Compound  Space group  Case  Theory  Remark  Result
Cu  Fm-3m  substitutional-interstitial Al-C pair (Al on the Cu site), separated by 3.20 Å, 3 host atoms adjacent to both, 6 Cu around C, 108-site supercell  RPBE on rescaled r²SCAN geometries  not checked against measurements  binding energy (positive for attraction) -0.029 eV
amorphous Al2O3 with 7.2 OH per nm²  -  reaction O-H* + MoCl5 → O-MoCl4* + HCl at a full inhibitor layer of butyltrihydroxysilane (bound by Si(nBu)(OH)3 + OH* → SiC4H11O3* + H2O; 3.6 per nm²), less one molecule per cell,, 1.11 nm² cell  r²SCAN+rVV10  not checked against measurements; an unconfirmed saddle; one patch of a glass that a learned potential made; the reference layer relaxed to a lower form; the slab has a lower form  saddle-point energy relative to the isolated reactants -0.95 eV; energy barrier with respect to the adsorbed state 0.28 eV; shift of the transition-state energy by the inhibitor, inhibited less uninhibited surface, each at its best site 0.37 eV
Si(110) bearing one H per top Si atom, following adsorption of 9.6 H per nm²  -  reaction H(g) → H(surface), lateral cell area of 1.25 nm²  rev-vdW-DF2//r²SCAN+rVV10  r2SCAN+rVV10 missed its lab check on metals; a rebuilt layer, which a real surface needn't reach  integral reaction energy at this coverage, averaged from zero coverage -2.33 eV
Sr4Ti3O10 (Ruddlesden-Popper)  -  (001) film clamped to the lattice of SrRuO3, space group Cmce, the ideal Ruddlesden-Popper cell's axes a ≤ b  LDA  not checked against measurements; functionals disagree on whether it's polar; its symmetry isn't settled  ionic polarization calculated from formal charges 0.0 μC cm⁻²
Co/1H-MoTe2 free-standing monolayer with one Te2 double vacancy, both Te atoms of a column removed (one Co atom)  -  -  RPBE on r²SCAN+rVV10 geometries  not checked against measurements; assumes that the spin changes freely; leaving the opening costs more  ΔE‡ for passage through the sheet, relative to the landing site 0.24 eV
gas-phase reaction Cr(CO)5(SMe2) → Cr(CO)5 + Me2S  -  -  CCSD(T)//PBE0-D3(BJ)  the program warned about an electronic state  BDE at 298 K 148.4 kJ mol⁻¹
surface reaction NH2_ads → NH_ads + H_ads on single-crystal Ni(111)  -  -  optB88-vdW//rev-vdW-DF2  the same calculation in rev-vdW-DF2 missed its lab check  forward activation barrier from the adsorbed reactant 0.82 eV
isolated neutral Se–Pd atom pair  -  lowest state found, E(AB) − E(A) − E(B)  scalar-relativistic MP2  not checked against measurements  E_int at R = 1 Å 173.8 eV; E_int at R = 1.1 Å 106.2 eV; E_int at R = 1.2 Å 64.57 eV; E_int at R = 1.3 Å 38.97 eV; E_int at R = 1.4 Å 22.98 eV; E_int at R = 1.5 Å 12.88 eV
reaction NiCl* → Ni* + Cl* on Al/Ni-terminated NiAl(110) precovered with 7.5 AlCl per nm²  -  simulation cell of 0.94 nm² in the surface plane  harmonic transition-state theory on optB88-vdW//rev-vdW-DF2  the same calculation in rev-vdW-DF2 missed its lab check on clean surfaces' barriers; the layer rearranges into a higher form than its reference, and a lower one may exist; the barrier may be far too high, as the top wasn't joined to the reactant; no saddle, as the path falls straight to the products  base-10 logarithm of the forward reaction rate constant in s⁻¹ at 200 °C 3.4; base-10 logarithm of the forward reaction rate constant in s⁻¹ at 300 °C 4.9; base-10 logarithm of the forward reaction rate constant in s⁻¹ at 400 °C 6.0
Si0.5Ge0.5(100)-(2×1) with its dimer atoms each bearing one Cl  -  etch step (*Si)GeCl3 → *SiCl + GeCl2(g) (GeCl2 leaving; once the site has reacted with 2 Cl2), one Ge at the site coordinated before the step to Cl at 2.17, 2.17 and 2.17 Å and Si at 2.52 Å, 1.22 nm² simulation cell  RPBE//r²SCAN+rVV10  r2SCAN+rVV10 missed its lab check on desorption; includes the strain of a crowded layer; one random arrangement of the alloy  reaction energy with the separated products as the final state -1.69 eV; energy to desorb the gaseous product -0.27 eV
amorphous Ta2O5 with 4.7 OH per nm²  -  reaction O-H* + ZrCp(NMe2)3 → O-Zr(C5H5)(NMe2)2* + HNMe2 (first ligand exchange), 1.27 nm² cell  HSE06-D3(BJ)//r²SCAN+rVV10  not checked against measurements; one patch of a glass that a learned potential made  energy of adsorption before reaction, with negative values for bound states -1.66 eV; reaction energy with both reactants and products at infinite separation -2.00 eV; reaction energy at the most stable site found, from separated reactants to separated products -2.13 eV; energy change from separated reactants to products still adsorbed on the surface -2.90 eV; desorption energy of the volatile product 0.90 eV
HI on (010)-oriented ScSi with a mixed Sc/Si terminating layer (crystal axes chosen so that c < a < b)  -  -  detailed balance with unit sticking on RPBE//rev-vdW-DF2  the same calculation in rev-vdW-DF2 missed its lab check on binding energies  common logarithm of the desorption rate coefficient k_des in s⁻¹ at 200 °C 12.7; common logarithm of the desorption rate coefficient k_des in s⁻¹ at 300 °C 13.0; common logarithm of the desorption rate coefficient k_des in s⁻¹ at 400 °C 13.2
bare (110) face of tungsten  -  reaction ZrCp(NMe2)3 → C11H22N3Zr* + H* (by C-H scission; ZrCp(NMe2)3 = (cyclopentadienyl)tris(dimethylamido)zirconium), lateral cell area: 1.13 nm²  r²SCAN+rVV10  this method missed its lab check on barriers; crowded by its periodic images  saddle-point energy relative to the isolated reactants -3.52 eV
hydroxylated m-ZrO2(-111) surface (4.5 bridging OH/nm²)  -  reaction O-H* + HfCl4 → O-HfCl3* + HCl at a full inhibitor layer of acetylacetone (enol) (bound by Hacac + OH* → C5H7O2* + H2O; 3.0 per nm²), in-plane cell area 1.33 nm², pressure of the gas 10 Pa  transition-state theory on ωB97M-V//r²SCAN+rVV10  not checked against measurements; from a constrained structure, not a true saddle; with estimated vibrations  Arrhenius activation energy of the reaction from the adsorbed state at 250 °C 0.19 eV; log10(k/s⁻¹) from the adsorbed state at 250 °C 10.5; log10 of the reactive sticking probability at 250 °C -3.1
missing O atom near the SiO2-on-Si3N4 interface  -  within a-SiO2, 4.0 Å beyond interface 1, first shell of 2 Si  HISS  one site in one model; shallow levels aren't counted  Fermi-level-independent charge state in the band gap of amorphous Si3N4 0.00 e
Ru(0001) whose terrace holds 6.0 Cl atoms per nm²  -  etch step *RuO3 + *Cl → RuO3Cl(g) (the Ru is an adatom, and takes Cl from the terrace), lateral cell area of 1.01 nm²  r²SCAN+rVV10  not checked against measurements; a higher saddle may lie on the way; the product is barely a minimum; the saddle may be that of another motion  E_TS − E_products(ads) 0.01 eV
single Ru atom on Te-deficient freestanding monolayer 1H-MoTe2, one Te atom removed from the top surface  -  -  r²SCAN+rVV10  not checked against measurements; from below, a trap on the path costs more to leave  energy barrier for penetration through the sheet from above, measured from the landing site 3.09 eV; bottom-to-top penetration barrier (E_b) from the as-landed adsorbed state 0.21 eV
perovskite SrTiO3 with 1 N for O and 1 F for O in 8 formula units  -  lowest arrangement found, stress-free, space group P1, pseudocubic axes a ≤ b ≤ c  LDA  the same calculation in PBEsol on the r2SCAN+rVV10 structure missed its lab check; its symmetry isn't settled  ε_∞ along a 6.22; clamped-ion permittivity along the b axis 6.22; electronic (ion-clamped) permittivity along c 6.19
wurtzite ZnO with 50% Mg on the cation sublattice, the Mg atoms occupying only every other basal plane  -  fully relaxed Zn24Mg24O48 supercell, single-domain  HSE06  not checked against measurements  e33 1.42 C m⁻²; e31 -0.57 C m⁻²; e15 -0.42 C m⁻²; e31,f -1.32 C m⁻²
interstitial F in the stack W(110)/amorphous HfO2/W(110), with 6.2 additional O/nm²  -  2.2 Å from the outermost atomic plane of the electrode at interface 1, 8.8×10¹³ cm⁻²  r²SCAN  one site in one model  Bader electron transfer from the defect to the electrode -0.51; shortest bond length of the F atom, to Hf 2.18 Å; net atomic charge of F from Bader analysis -0.78 e
m-HfO2 (110) slab in vacuum (P21/c, 8 cation layers)  -  surface loading of 1 HF for every 38 Å² of each face  r²SCAN+rVV10  not checked against measurements; sensitive to the arrangement of H  absolute electrostatic potential energy difference between the vacuum regions on either side of the slab 0.00 eV; ΔIP vs. bare film (bulk VBM reference, mean of both surfaces) 1.56 eV
gaseous La(OMe)  -  name: methoxolanthanum  ωB97X-D3(BJ)  -  distance between the lanthanum and oxygen atoms 2.082 Å
gaseous BiCl  -  name: bismuth monochloride  binary-encounter-Bethe (BEB) theory on Hartree-Fock orbitals with an ωB97M-V threshold  not checked against measurements  peak total electron-impact ionisation cross-section 8.52 Å²; electron kinetic energy at the ionisation cross-section peak (E_peak) 54 eV
an extra K atom in amorphous Ta4N5  -  relaxed from the largest voids, mean over sites  r²SCAN  this method missed its lab check; a learned potential made the glass; single hops understate the barrier to diffusion  lowest single-hop migration barrier 3.72 eV; E_sol at the saddle point of the easiest hop, referenced to bulk K 4.67 eV
deposition of solid Rh from Rh(CH2CHCH2)(CO)2 vapor and 1/4 equiv of gaseous H2O with 11/12 CH3CHCH2 and 9/4 CO as gaseous byproducts  -  -  RPBE//rev-vdW-DF2  this method missed its lab check, putting depositions too far uphill  electronic energy of reaction 1.18 eV; Gibbs free energy of reaction at 200 °C and 1 bar partial pressure of each gas -0.23 eV; Gibbs free energy of reaction at 300 °C and 1 bar partial pressure of each gas -0.50 eV; Gibbs free energy of reaction at 400 °C and 1 bar partial pressure of each gas -0.76 eV
Hf(OEt)4 adsorbed on 4H-SiC(0001), with one OH on each top Si atom  -  molecular adsorbate, areal density 0.56 nm⁻²  r²SCAN+rVV10  not checked against measurements; an idealized termination; counts from the monomer, though the vapour can be largely dimers; at best metastable, as a reacted form is lower in r2SCAN+rVV10  E_ad (negative values indicate attraction to the surface) -1.39 eV
aqueous species Ru(C7H3NO4)(H2O)3⁺  -  distorted octahedral, doublet, ligand bound by 2 carboxyl O and 1 ring N; ligand, in any protonation state: dipicolinate  B3LYP-D4/C-PCM with no outer waters  -  highest harmonic frequency 3793 1/cm
dried a-SiO2 slab with a free OH coverage of 1.4 nm⁻² and strained Si exposed at the surface  -  N atom (in C6H16NSi; bonded to 2 C and Si) of reacted SiH3(NiPr2) (split into C6H16NSi (on O) and H (on Si)), surface coverage 0.69 nm⁻²  HSE06 ΔSCF on r²SCAN+rVV10 geometries  its lab check passed, but had no case like this; one small patch, and a learned potential made the glass; the surface is metastable, as it has a lower form; other products may be lower  nitrogen 1s ionisation energy referred to the adsorbate-free surface's vacuum level after calibration against a single measured line 403.58 eV
missing oxygen atom in a low-density amorphous InGaZnO4 network of 5.53 g/cm³  -  simulation cell of 168 atoms, sample ID 1  HSE06 (relaxed in HSE06) + transition-state theory with r²SCAN prefactors  a learned potential made the glass; not checked against measurements  log10 D (cm²/s) at 100 °C, E_F at the CBM, with trapping in charge state 0 -21.3; log10 D (cm²/s) at 200 °C, E_F at the CBM, with trapping in charge state 0 -17.1; log10 D (cm²/s) at 300 °C, E_F at the CBM, with trapping in charge state 0 -14.4; log10 D (cm²/s) at 400 °C, E_F at the CBM, with trapping in charge state 0 -12.5
amorphous mixed oxide of indium, gallium and zinc in the atomic proportions 3:1:1  -  Ga atom (bonded to 4 O; 3.78 Å from the defect) at interstitial H (charge -1; as H on metal; nearest metals In at 1.8 Å, Zn at 1.9 Å, Ga at 2.7 Å, In at 2.9 Å and In at 3.3 Å)  r²SCAN  not checked against measurements; a learned potential made the glass; usually not the lowest form at this charge; without the cell's charged background, about 0.2 eV higher per unit of positive charge; with the core hole its sign may differ  initial-state contribution to the Ga 1s binding energy shift from the average over Ga atoms in the defect-free film -0.14 eV; initial-state contribution to the Ga 1s binding energy shift, referenced to the same atom with no defect present -0.07 eV
an O vacancy with added 2 H near the interface of amorphous SiO2 on amorphous InGaZnO4  -  5.6 Å into the amorphous SiO2 from interface 1  HISS  one site in one model; the passivant doesn't stay bonded at the defect; includes a wider rearrangement of the stack; an unsure charge correction; not checked against measurements  DFT reaction energy of passivation against H2 molecules, E_F at mid-gap in amorphous InGaZnO4 (negative values exothermic) -3.82 eV
isolated neutral O–Zr atom pair  -  unrestricted formalism, lowest electronic state obtained  scalar-relativistic PBE0  unlike r2SCAN's  number of spin-up minus spin-down electrons with the atoms 0.7 Å apart 2; number of spin-up minus spin-down electrons with the atoms 0.8 Å apart 2; number of spin-up minus spin-down electrons with the atoms 1.5 Å apart 0.00